Simulation summary

[r2SCAN+rVV10] tetragonal BaCu2O2 (001)/cubic germanium telluride (100) interface: work of separation per unit area = 1.07 J m-2, minimum distance across the interface d_min = 1.91 Å, interface dipole barrier = -1.47 eV
[DFT-r2SCAN] film of Ga3La on a-Al2O3 (remark: a learned potential made the glass): separated-electrode WF = 2.602 eV, work of adhesion Wad for rigid separation = 1.510 J m-2
[r2SCAN with hybrid band edges] a-Y0.6Hf0.4O1.7/germanium gate stack (remark: a learned potential made the glass; this method failed its lab check): conduction band discontinuity (insulator relative to the semiconductor) = 2.687 eV, valence band discontinuity (hole barrier) = 2.691 eV
[r2SCAN+rVV10] tetragonal copper gallium sulfide (101)/orthorhombic calcium stannate (010) interface: work of separation per unit area = 0.76 J m-2, minimum distance across the interface d_min = 1.87 Å, interface dipole barrier = 0.98 eV
[DFT-r2SCAN] trivanadium silicide in contact with silicon (100), with Sn segregated at the interface: energy per unit interface area = 1.20 J m-2
[r2SCAN+rVV10 with HSE06 band edges] orthorhombic magnesium silicon nitride (010)/orthorhombic AlInN2 (010) [wurtzite (10-10)] interface: valence band offset (film relative to the substrate) = 0.36 eV, conduction band offset (film relative to the substrate) = 3.43 eV
[r2SCAN+rVV10] Im-3m Ta(111) on R-3m GaGeTe(0001): minimum distance across the interface d_min = 2.75 Å, interface dipole barrier = -0.65 eV
[r2SCAN+rVV10] β-BaO2H2 (001)/orthorhombic yttrium fluoride (101) interface: work of separation per unit area = 0.81 J m-2, minimum distance across the interface d_min = 1.91 Å, interface dipole barrier = -0.63 eV
[r2SCAN+rVV10 with HSE06 band edges] delafossite PtCoO2 (0001)/tetragonal tin dioxide (101) stack (remark: this method failed a lab check: a barrier's change between two metals on one substrate): ΦBn = 1.25 eV, ΦBp = 1.60 eV
[r2SCAN+rVV10 with HSE06 band edges] cubic antiperovskite potassium auride oxide (110)/cubic lanthanum hafnate (110) interface: valence band offset (film relative to the substrate) = 2.78 eV, conduction band offset (film relative to the substrate) = -1.72 eV
[r2SCAN+rVV10 with HSE06 band edges] CaF2-type nickel disilicide (111)/cubic mercuric fluoride (111) stack (remark: this method failed a lab check: a barrier's change between two metals on one substrate): ΦBn = -0.37 eV, ΦBp = 2.86 eV
[r2SCAN+rVV10] trigonal tin diselenide (0001)/cubic magnesium selenide (100) interface: work of separation per unit area = 0.27 J m-2, minimum distance across the interface d_min = 3.29 Å, interface dipole barrier = 0.03 eV
[r2SCAN+rVV10 with HSE06 band edges] B2 LiTl (111)/hexagonal lithium phosphide (0001) stack (remark: this method failed a lab check: a barrier's change between two metals on one substrate): ΦBn = 0.20 eV, ΦBp = 1.08 eV
[r2SCAN with HSE06's opening] amorphous SiO2/largely crystalline HfO2 with an oxide layer of 75% Ga and 25% Tl (remark: a learned potential made the glass): computed slab bandgap = 4.780 eV
[dielectric-dependent hybrid r2SCAN] ZnSe (space group F-43m): computed band gap Eg with spin–orbit coupling (SOC) = 2.78 eV [expt.: band gap = 2.67 eV (zincblende)]
[r2SCAN with HSE06 band edges] TaNi3 in contact with beryllium telluride (110) (remark: this method failed its lab check): ΦBn = 1.47 eV, ΦBp = 0.94 eV
[r2SCAN+rVV10] hexagonal SrPd5 (10-10)/tetragonal InGaP2 (001) [zincblende (100)] interface: minimum distance across the interface d_min = 2.24 Å, interface dipole barrier = 1.17 eV
[r2SCAN+rVV10] Fm-3m Ir(110) on Pnma GdAlO3(001) (remark: this method failed a lab check: work of separation): work of separation per unit area = 2.18 J m-2
[r2SCAN+rVV10] I-42d MgGeAs2(001) on F-43m CuI(100): closest atomic contact across the interface = 2.30 Å
[r2SCAN+rVV10] F-43m GaAs(110) on I-42d CuInSe2(110) (remark: this method missed its lab check): conduction band offset (film relative to the substrate) = 0.78 eV
[DFT-r2SCAN] zirconium monosilicide in contact with silicon (100), with Pt segregated at the interface: energy per unit interface area = 1.19 J m-2
[r2SCAN with HSE06 band edges] film of Co3Sc on a-ZrO2 (remark: a learned potential made the glass; doubtful): ΦBp = 4.114 eV
[r2SCAN+rVV10] Fm-3m HfB12(100) on P213 PtAl(100): work of separation per unit area = 2.56 J m-2, minimum distance across the interface d_min = 2.14 Å, ΔΦ (film relative to the substrate) = -0.38 eV
[r2SCAN+rVV10 with dielectric-dependent hybrid r2SCAN band edges] cubic germanium (100)/tetragonal magnesium silicon arsenide (001) interface, fit 2 (remark: this method missed its lab check): valence band offset (film relative to the substrate) = 1.59 eV, conduction band offset (film relative to the substrate) = 0.22 eV
[r2SCAN+rVV10 with HSE06 band edges] I4/mmm Sr4P2O(001) on I-43d Bi4Ge3O12(100): valence band offset (film relative to the substrate) = 2.62 eV
[r2SCAN+rVV10 with HSE06 band edges] zabuyelite-type lithium carbonate (001)–cadmium (0001) interface: ΦBn = 3.56 eV
[r2SCAN+rVV10] MAX-phase V2GaC (0001)/monoclinic arsenic telluride (100) interface: minimum distance across the interface d_min = 2.44 Å, interface dipole barrier = 0.54 eV
[a dielectric-dependent hybrid + spin-orbit coupling] Ba0.5Sr0.5Zr0.25Hf0.75O3/Pb0.5Ca0.5ZrO3 heterojunction on Ba0.5Sr0.5Zr0.25Hf0.75O3(001) (remark: this method failed a lab check: barrier for electrons): conduction band offset (second layer relative to the first layer) = -0.210 eV
[r2SCAN+rVV10 with HSE06 band edges] cubic scandium antimonide (100)/cubic SiC2N4 (100) stack (remark: this method failed a lab check: a barrier's change between two metals on one substrate): ΦBn = 3.70 eV, ΦBp = 1.87 eV
[r2SCAN with HSE06 band edges] TaPd3 on InGaP2(110) (remark: this method failed its lab check): ΦBn = 0.79 eV, ΦBp = 0.95 eV
[r2SCAN+rVV10] cubic zirconia (111)/monoclinic ditellurium pentoxide (10-1) interface: work of separation per unit area = 1.27 J m-2, minimum distance across the interface d_min = 1.90 Å, interface dipole barrier = -0.56 eV
[DFT-r2SCAN] film of crystalline Ru3Pt on a-ZrO2, interfacial oxygen 2 nm⁻² (remark: a learned potential made the glass; this method failed its lab check): EWF = 5.224 eV